{"compound": "MnFePt", "space_group": "P3m1", "system": "(11-20) surface, 6.4 Å film", "method": "LDA", "remark": "doubtful: the differences between the cells may be largely numerical noise or rounding", "DOS within ~0.2 eV of E_F [states/eV per atom]": 1.519}
{"compound": "BiLi₂Mg", "space_group": "P4/mmm, tetragonal", "method": "PET-OMat-S (machine-learned potential)", "single-crystal elastic constant C44 [GPa]": 21.15, "Poisson's ratio ν_H in the Hill approximation": 0.195, "longitudinal wave speed c_L in a polycrystal [km s⁻¹]": 3.599, "v_t (polycrystal) [km s⁻¹]": 2.216, "elastic-constant Debye temperature T_D [K]": 262.9}
{"compound": "AgLiS", "space_group": "F4̄3m, cubic", "method": "PBE", "G_VRH [GPa]": 19.13, "VRH Young's modulus [GPa]": 51.20, "single-crystal elastic constant C11 [GPa]": 77.93, "single-crystal elastic constant C12 [GPa]": 40.26, "single-crystal elastic constant C44 [GPa]": 19.33, "Poisson's ratio ν_H in the Hill approximation": 0.338}
{"compound": "YZrCl2", "system": "neutral Zr vacancy in a sheet, 36-atom cell, from the pure elements", "method": "r2SCAN", "remark": "doubtful: it includes the strain energy of another functional's geometry", "defect formation enthalpy ΔH_f [eV]": 2.75}
{"compound": "CaH₈Mg₃", "space_group": "Immm, orthorhombic", "system": "neutral Mg-site vacancy (site 2 of 2), 24-atom cell, from the pure elements", "method": "r2SCAN", "defect formation enthalpy ΔH_f [eV]": 3.36}
{"compound": "CoCu3", "space_group": "P4/mmm", "method": "RPBE", "net magnetic moment μ [μB/atom]": 0.41}
{"compound": "Pt2Mo-type MoNi₂", "system": "(110) surface plane, 4.2 Å film", "method": "PBEsol", "work function φ [eV]": 4.91}
{"compound": "NbWS2Se2", "space_group": "P-6m2", "system": "neutral W-on-Nb antisite, 24-atom cell", "method": "GFN1-xTB (tight binding)", "DOS within ~0.4 eV of E_F [states/eV per atom]": 0.421}
{"compound": "c-BN", "system": "B-site Zn, 12.5% Zn", "method": "mBJ", "remark": "doubtful", "net spin magnetic moment per cell [Bohr magnetons]": 1}
{"compound": "CdMgMoO₈W", "space_group": "P2, monoclinic", "method": "PET-MAD-S 1.6 (machine-learned potential)", "mean atomic volume [A^3/atom]": 11.7}
{"compound": "FeNiSe2", "space_group": "P-3m1", "method": "MACE-MPA-0 (machine-learned potential)", "lowest ω_opt(Γ) (< 0 if imaginary) [1/cm]": 33.55}
{"compound": "As₂In₃P", "space_group": "Imm2, orthorhombic", "system": "(100) surface plane, 6.4 Å film", "method": "PBEsol", "avg. NN distance r_NN [Å]": 2.571, "z_max − z_min of the slab's atomic positions [Å]": 4.810, "shortest interatomic contact [Å]": 2.517}
{"compound": "B₆Ta₂V", "space_group": "R3̄m, rhombohedral", "system": "vanadium-site Mo, 1 in 4", "method": "PBE", "unit-cell edge length a [Å]": 5.319, "lattice constant c [Å]": 9.811, "⟨d⟩ from the doped site to its 12 NNs [Å]": 2.433, "change in average atomic volume [%]": 0.751}
{"compound": "GeO₄Sn", "space_group": "Cmmm, orthorhombic", "system": "(100) surface plane, 9.8 Å film", "method": "HSE06@PBE", "calculated band gap [eV]": 1.95}
{"compound": "AuAg", "space_group": "R-3m", "system": "(10-10) surface, 5.1 Å film", "method": "PBEsol", "DOS within ~0.2 eV of E_F [states/eV per atom]": 0.316}
{"compound": "thortveitite-type Mg2As2O7", "space_group": "C2/m", "system": "P substituting for As, 1 in 6", "method": "PBE", "remark": "doubtful", "substitution energy E_sub [eV]": -3.71}
{"compound": "δ-Al₃Pd₂", "system": "(0001) surface plane, 5.2 Å film", "method": "r2SCAN", "DOS within ~0.2 eV of E_F [states/eV per atom]": 0.336}
{"compound": "F₄Pt", "space_group": "Fdd2, orthorhombic", "system": "(010) surface plane, 9.6 Å film", "method": "rSCAN", "remark": "doubtful: it includes the strain energy of another functional's geometry", "surface energy σ [J/m^2]": 1.29}
{"compound": "rock-salt ZnO", "space_group": "Fm-3m", "system": "neutral H interstitial, 32-atom cell, Zn-rich", "method": "LDA", "remark": "doubtful: it includes the strain energy of another functional's geometry", "defect formation enthalpy ΔH_f [eV]": 1.39}
{"compound": "LiN₃Na₂O₆", "space_group": "Imm2, orthorhombic", "system": "(010) surface plane, 5.1 Å film", "method": "HSE06@PBE", "calculated min. direct gap [eV]": 4.566}
{"compound": "Ge₂SSe", "system": "two-dimensional crystal", "method": "PBEsol", "electron affinity [eV]": 3.45}
{"compound": "PtS₂Se₂Zr", "space_group": "Pm, monoclinic", "method": "PBE+D3(BJ)", "G_VRH [GPa]": 26.27, "VRH Young's modulus [GPa]": 65.55, "Poisson's ratio ν_H in the Hill approximation": 0.247}
{"compound": "B2 AlCo", "space_group": "Pm3̄m, cubic", "system": "(110) surface plane, 7.9 Å film", "method": "PBE", "work function φ [eV]": 4.87}
{"compound": "Pd₂Pt₂S₄SeTe₃", "system": "two-dimensional crystal", "method": "PBEsol", "remark": "doubtful", "IP [eV]": 5.00}